Calculated properties

crystal & symmetry & case & method & remark & result \\
\hline
GaAl2P3 & Imm2 & Si substituting for P (next to 2 Al and 2 Ga), 1 in 15 & DFT (PBE) & - & calculated maximum gap around the Fermi energy 1.348 eV; calculated occupied-unoccupied gap 0.000 eV \\
cubic yttrium trifluoride (YF$_3$) & Pm$\bar{3}$m & In-for-Y substitution (In$_{\mathrm{Y}}$), on 1 of 8 sublattice sites & DFT (PBE) & doubtful: it includes the strain energy of another functional's geometry & substitution energy 6.6 eV \\
rhombohedral Pb$_4$SnSe$_5$ (010) surface & R$\bar{3}$m & 4.3-Å-thick slab & DFT (PBE) & - & calculated minimum direct band gap 1.382 eV \\
rhombohedral indium monoselenide & - & neutral In vacancy (V$_{\mathrm{In}}$) (site 2 of 2), In-rich limit, 28-atom supercell & PET-MAD-S 1.6+D3(BJ) (machine-learned potential) & - & defect formation energy 2.3 eV \\